First-principles data

PBEsol at r2SCAN's lattice predicts that Si on Al's site next to interstitial N in wurtzite AlN (P63mc) (charge +1, Cs symmetry) has a length of the defect's N-N bond of 1.363 Å and a mean Si–N distance (defect Si to 4 N neighbours) of 1.743 Å.
HSE06+D3(BJ) predicts that a W vacancy near the interface of amorphous HfO2 on monolayer WS2 (3.1 Å into the monolayer WS2 from interface 2, at a site bonded to 6 S, Fermi level at the VBM of monolayer WS2, against bcc W) (remark: one site in one model; the carrier is trapped on other atoms nearby; not converged with the cell's size; a hybrid's energy for a metal is a doubtful reference; not checked against measurements) has an E^f (q = +1) of 6.94 eV.
RPBE//r2SCAN+rVV10 predicts that the etch step (*Si)2(*SiH)Si• + Br2(g) → (*Si)2(*SiH)SiBr + Br(g) (the dangling bond taking Br from Br2) on (100) silicon with a 2×1 dimer reconstruction and every dimer atom singly H-terminated (1.18 nm² cell) (remark: r2SCAN+rVV10 missed its lab check on barriers; no saddle was found; semilocal DFT tends to lower or remove radicals' barriers) has a max(E_later − E_earlier) over all pairs of states on the reaction pathway, desorption included of 0.24 eV.
r2SCAN+rVV10 predicts that the reaction Hf-O + NH3 → Hf-NH2 + H-O of one molecule with one Hf-O bond in HfAl2O5 in the amorphous state (at one 2 Å bond picked as typical, with the attacked Hf bonded to 7 O, and the leaving O to 1 Al and 2 Hf at angles of 103° and 121° to the bond, at the transition state) (remark: a learned potential made the glass; other bonds change too; the attacked bond doesn't fully break) has an atoms-in-molecules (AIM) charge on the Hf undergoing attack of 2.60 e, a partial charge (Bader) on the leaving O of -1.42 e, a QTAIM charge of the molecule's N atom of -1.46 e and a net atomic charge of the transferred H from Bader analysis of 0.57 e.
HSE06 on r2SCAN geometries predicts that an O atom (neighbours Ga at 1.83 Å (which has 4 O), Ga at 1.92 Å (4 O), Zn at 1.98 Å (4 O); 2.48 Å from the defect) at an O vacancy holding one H (charge +1; as H on metal; the missing O was bonded to 3 Ga; nearest metals Ga at 1.8 Å, Ga at 2.3 Å, Ga at 3.1 Å, Zn at 3.1 Å and Ga at 3.5 Å) in gallium zinc oxide (amorphous, 5 Ga per 1 Zn) (remark: such values missed their lab check; a learned potential made the glass) has a ¹⁷O quadrupole coupling constant (C_Q) of 6.26 MHz and an asymmetry parameter η of the electric field gradient tensor of 0.54.
r2SCAN ΔSCF on r2SCAN+rVV10 geometries predicts that a Cl atom (bonded to 3 Cu of the surface; one of 3 alike) of reacted BiCl3 (split into Bi (on Cu) and 3 × Cl (on Cu)) on adsorbate-free Cu(111) (coverage 1.14 per nm²) (remark: not checked against measurements; other products may be lower) has a Cl 2p3/2 binding energy shift relative to Cl bonded to Bi in gas-phase BiCl3 (work function of the adsorbate-free surface added) of -2.21 eV, a Cl 2p3/2 BE shift, initial-state part (adsorbate-free surface WF added, reference: Cl bonded to Bi in gas-phase BiCl3) of 0.43 eV and an electronic relaxation part of the work-function-corrected chlorine 2p3/2 XPS shift vs. Cl attached to Bi in BiCl3 vapour (Φ of the adsorbate-free surface added) of -2.64 eV.
HSE06 ΔSCF on r2SCAN+rVV10 geometries gives a surface Zr atom (bonded to 6 O, and to O of the adsorbate; 1.4 Å below the adsorbate-free surface's top heavy atom; one of 2 alike) beside reacted EtCOOH (split into C3H5O2 (on Zr) and H (on O)) on clean m-ZrO2(-111) (coverage 0.75 per nm²) (remark: its lab check passed, but had no case like this; other products may be lower; less sure for a transition metal in a compound) a Zr 3d5/2 binding energy shift relative to the substrate peak of -0.01 eV.
LAK on r2SCAN geometries gives a Zn atom (bonded to 4 O; 3.60 Å from the defect) at interstitial H (charge -1; as a hydroxyl; nearest metals Zn at 2.2 Å, Zn at 2.3 Å, Zn at 2.3 Å, Zn at 2.4 Å and Zn at 2.5 Å) in amorphous Ga-Zn oxide (Ga:Zn = 1:5) (remark: such values missed their lab check; a learned potential made the glass; it may ionize in a larger cell; metals trap two of the electrons, and in HSE06 such forms are almost never as stable as charge +1) a C_Q (e²qQ/h) of ⁶⁷Zn of -23.7 MHz.
ωB97M-V/SMD//B3LYP-D4 gives the aqueous cleavage of the Al-N bond of Al(NH2)2(NH3)-NHAl(NH2)2(NH3) (a cluster model of AlN) by HCl (3 further explicit waters, etchant at 1 mol/L, its parts already together, direct path with no adduct) (remark: this method missed its lab check; the change with temperature is unreliable; the metal has fewer neighbors than in many solids, so may react far more easily than its film; the metal may hold too few waters; ωB97M-V's barriers on metals are below measured ones; forms with a further bridge, which can be much lower, were left out) a Gibbs energy of activation at 80 °C taken as the largest increase from the reactants or any preceding minimum of 100.6 kJ mol⁻¹ and a per-bond log10 TST rate (rate in s⁻¹) for 1 M preassociated etchant at T = 80 °C of -2.0.
PBEsol on HSE06 geometries gives a pair made of nitrogen incorporated on the carbon sublattice and sulfur incorporated on the carbon sublattice in 4H-SiC (4H polytype, charge 0, spin 1/2, on the hexagonal site of C and the quasi-cubic site of C, about Cs symmetry, nucleus: S with 4 Si at 2.15 to 2.46 Å, part of the defect, 2.33 Å from the atom with the most spin) (remark: probably depends on the cell's size) a ³³S nuclear quadrupole coupling constant of 7.06 MHz and a Voronoi spin population of the atom of 0.017 electrons.
HSE06 predicts that a Zn atom (bonded to 3 O at 1.97 to 2.19 Å and 1 Ga at 2.39 Å; 1.9 Å from the defect's centre; 0.2 Å into the amorphous InGa3Zn2O8 from the interface) at an O vacancy (charge 0; 0.2 Å into the amorphous InGa3Zn2O8 from the interface) in a stack of amorphous Al2O3 film on amorphous InGa3Zn2O8 (remark: one small model of the interface) has a ground-state intrinsic atomic orbital charge q_IAO of Zn of 1.33 e.
DD-r2SCAN gives Al on Ga's site next to a vacancy of Zn in InGaZnO4 (P2/m) (with its cations ordered, net spin 0 μB at charge 0 and 1 μB at charge -1, in a metastable form at charge 0) (remark: one charge is never the lowest (negative U); may be a broken-symmetry spin state; such barriers missed their lab check, and real ones can be far lower) an activation barrier for capture of an electron at charge 0, Marcus model of 0.39 eV and a Marcus activation energy for hole capture by the defect in charge state -1 of 0.01 eV.
LAK on r2SCAN geometries predicts that an O atom (neighbours In at 2.06 Å (which has 5 O), In at 2.09 Å (6 O), In at 2.09 Å (6 O); 2.95 Å from the defect) at an O vacancy (charge 0; the missing O was bonded to 4 In; nearest metals In at 1.7 Å, In at 2.0 Å, In at 2.5 Å, In at 2.9 Å and Zn at 3.7 Å) in amorphous phase of In-Ga-Zn-O with 10:1:1 cation stoichiometry (remark: such values missed their lab check; a learned potential made the glass) has a ¹⁷O quadrupole coupling constant (C_Q) of 4.36 MHz and an asymmetry parameter η of the electric field gradient tensor of 0.77.
transition-state theory on RPBE with r2SCAN+rVV10's prefactor predicts that a Pd adatom on W(100) (remark: the same calculation in r2SCAN+rVV10 missed its lab check on barriers) has a single-path hopping rate in the second most favorable direction at 25 °C of 21 s⁻¹, a single-path hopping rate in the second most favorable direction at 100 °C of 3400 s⁻¹, a single-path hopping rate in the second most favorable direction at 250 °C of 1.1e+06 s⁻¹ and a single-path hopping rate in the second most favorable direction at 400 °C of 2.7e+07 s⁻¹.
optB86b-vdW predicts that bilayer GaSe-structure Ga2SSe in AbbA BaaB stacking with Se faces meeting at the interface (S-Ga-Ga-Se below, Se-Ga-Ga-S above) (sites lettered from the bottom, anions in capitals) (remark: not checked against measurements) has a VB edge position relative to E_vac on the upper side of -6.006 eV and a conduction band minimum relative to the top vacuum level of -4.291 eV.
PBEsol on r2SCAN geometries predicts that an extra scandium atom in amorphous hydrogenated silicon carbide (a-SiC:H) with H content of 42% (charge +1, Fermi level at mid-gap, mean over cells' lowest sites) (remark: not checked against measurements; the glass is a bond-switching model; the glass settled further in some cells) has an insertion energy relative to bulk Sc of 0.53 eV and a solution energy referenced to the isolated Sc atom of -4.00 eV.
r2SCAN+rVV10 predicts that a single Ga adatom on monolayer 1T-PtS2 (remark: may depend on the cell and k-mesh) has a d(ad–S), shortest, most stable site of 2.72 Å, an adsorption height at the most stable site, measured from the clean surface's topmost atom of 1.85 Å, a Bader charge in the most favourable adsorption site of 0.64 e and an adatom local spin magnetic moment, magnitude, by Hirshfeld analysis at the energetically most favourable site of 0.00 Bohr magnetons.
r2SCAN with semicore states predicts that a Ga atom (bonded to 4 O at 1.83 to 1.88 Å) in amorphous phase of In-Ga-Zn-O with 1:4:1 cation stoichiometry (defect-free, quenched sample 3) (remark: such values missed their lab check; a learned potential made the glass) has a ⁷¹Ga QCC (C_Q) of 29.2 MHz.
HSE06 gives vanadium (V, which isn't a vacancy) on Dy's site in Dy2O3 (Ia-3) (on the 24d site with 6 O neighbours at a mean 2.28 Å) a shortest V–O bond length, q = -1 of 2.20 Å and a V displacement from the ideal lattice site, charge state -1 of 0.05 Å.
r2SCAN+rVV10 predicts that the band of the symmetric Co-Cl stretch of Cl bonded to three Co (mixed with the motion of the slab's own bonds; one mode per cell) at the reacting site after the step MoOCl4 → MoOCl3* + Cl* on adsorbate-free Co(0001) (0.8 nm² cell) (remark: such values missed their lab check in r2SCAN+rVV10; the product may have lower forms) has a harmonic wavenumber of 316 1/cm.
LDA predicts that Ba4Zr3O10 (Ruddlesden-Popper) ((001) film at +2% biaxial strain, space group Cmce, the ideal Ruddlesden-Popper cell's axes a ≤ b, single domain at 0 K and fixed strain) (remark: not checked against measurements; its symmetry isn't settled) has an average total (electronic + ionic) dielectric constant of 85.8, a static ε_r perpendicular to the film surface of 24.3, a zero-frequency relative permittivity along a of 117, a static dielectric constant along b of 117 and a static k value in the c direction of 24.3.
HSE06 (partly with r2SCAN force constants) + T-matrix and Boltzmann transport predicts that manganese incorporated on the indium sublattice in cubic InAs (F-43m, #216) (charge -1, 5 unpaired electrons, no free-carrier scattering, 1e20 defects/cm³) (remark: the same calculation in r2SCAN missed its lab check on dopants that give free carriers; the defect's scattering is probably a little low; leaves out scattering by the defect's spin or reorientation; the change in the bonds probably reaches beyond the atoms calculated) has an avg. phonon-defect scattering rate (ΔIFC only, f = 0.5 THz) of 0.037 ns⁻¹, an avg. phonon-defect scattering rate (ΔIFC only, f = 1 THz) of 1.1 ns⁻¹, an avg. phonon-defect scattering rate (ΔIFC only, f = 1.5 THz) of 12 ns⁻¹ and an avg. phonon-defect scattering rate (ΔIFC only, f = 2 THz) of 13 ns⁻¹.
DD-r2SCAN predicts that a pair made of carbon incorporated on the arsenic sublattice and the lithium interstitial in zinc-blende GaAs (F-43m, #216) (in its lowest form at each charge) has a P_min (q = 0), lowest principal value of the elastic dipole tensor P_ij (P > 0 for expansion) of -9.5 eV, an intermediate eigenvalue of the elastic dipole tensor in charge state 0 (positive for lattice expansion) of -8.6 eV and a maximum eigenvalue of the elastic dipole tensor P_ij for q = 0 (positive = expansive) of -8.6 eV.
HSE06 ΔSCF on r2SCAN+rVV10 geometries predicts that a C atom (in a molecule with no bond to the surface; bonded to 3 H and C) of intact adsorbed BuNH2 on hydroxylated (0001) surface of α-Al2O3 with a bridging OH density of 15.3 nm⁻² (coverage 0.73 per nm²) (remark: not checked against measurements) has a core-level C 1s binding-energy shift (relative to C bonded to 3 H and C in gaseous BuNH2) of -0.83 eV.